Computed values

Formula; System; Method; Remark; Harmonic frequency ω [cm-1]
hydroxylated α-cristobalite SiO2(101) (single silanols, 4.9 OH/nm²); "band of the Hf-O stretch of OH bonded to Hf (mixed with the motion of the slab's own bonds; the highest in wavenumber of 3 such; one mode per cell) at the reacting site before the step Hf-O-H* + SiH(NMe2)3 → Hf-O-SiH(NMe2)2* + HNMe2 (earlier: HfCl4 binds at O-H and loses Cl as HCl, then H2O replaces the grafted group's Cl with OH, releasing HCl (three times)), cell covering 1.6 square nanometres"; rev-vdW-DF2; "such values missed their lab check in r2SCAN+rVV10; less sure, as it couples to atoms that were held"; 685